## the reaction Rh(EtCp)(chd)(g) + 39/4 O2(g) → Rh(s) + C6H6(g) + 7 CO2(g) + 11/2 H2O(g), chd: 1,3-cyclohexadiene
rev-vdW-DF2 results
remark: this method missed its lab check, putting depositions too far uphill
reaction energy (electronic): -40.76 eV
ΔG_rxn (200 °C, each gas at 1 bar): -42.31 eV
ΔG_rxn (300 °C, each gas at 1 bar): -42.67 eV
ΔG_rxn (400 °C, each gas at 1 bar): -43.04 eV

## reaction MoF6(g) + 3/4 Si2Cl6(g) + 9/4 H2(g) → Mo(s) + 3/2 SiF4(g) + 9/2 HCl(g)
rev-vdW-DF2 results
remark: this method missed its lab check, putting depositions too far uphill
reaction energy (electronic): -2.73 eV
ΔG_rxn (200 °C, each gas at 1 bar): -4.11 eV
ΔG_rxn (300 °C, each gas at 1 bar): -4.40 eV
ΔG_rxn (400 °C, each gas at 1 bar): -4.68 eV

## reaction Ru(acac)3(g) + 9 HCOOH(g) → Ru(s) + 24 CO(g) + 39/2 H2(g), acac: acetylacetonate
optB88-vdW//rev-vdW-DF2 results
remark: this method missed its lab check, putting depositions too far uphill
reaction energy (electronic): 29.59 eV
ΔG_rxn (200 °C, each gas at 1 bar): 1.92 eV
ΔG_rxn (300 °C, each gas at 1 bar): -2.74 eV
ΔG_rxn (400 °C, each gas at 1 bar): -7.43 eV